DFT (PBEsol) run on Cs2RbKH4 in P4/mmm finished: volume = 27.9 Å³/atom